First-principles data

DFT-PBEsol predicts that Ga2AgPt2(100) [P4/mbm, #127] (7.4 Å film) has a surface energy per unit area of 1.58 J/m^2.
DFT-PBEsol predicts that the (110) surface of MgGeN2 [I-42d] (8.3 Å film) has a surface energy per unit area of 1.87 J/m^2.
DFT-PBEsol predicts that Pd5Se(010) [C2/m, #12] (6.5 Å film) has a surface energy per unit area of 1.24 J/m^2.
MS0 gives the (001) surface of SnS [P212121] (19.4 Å film) (remark: doubtful: it includes the strain energy of another functional's geometry) a surface energy per unit area of 0.20 J/m^2.